formula  case  functional  remark  result
amorphous In-Ga-Zn oxide (In:Ga:Zn = 3:2:1)  O atom (neighbours Ga at 1.90 Å (which has 5 O), Zn at 1.99 Å (5 O), In at 2.10 Å (6 O); 2.47 Å from the defect) at an O vacancy (charge 0; the missing O was bonded to 1 In and 2 Ga; nearest metals Ga at 1.5 Å, Ga at 1.7 Å, In at 2.7 Å, Ga at 3.3 Å and Zn at 3.6 Å)  LAK ΔSCF on r2SCAN geometries  not checked against measurements; a learned potential made the glass  O 1s BE shift vs. mean O BE of the defect-free film -0.21 eV
N on Si's site with added H near the interface of pseudomorphic Si0.5Ge0.5 on Si(001)  3.1 Å into the Si from interface 1  HSE  one site in one model  integrated spin density in charge state 0 0.00 μB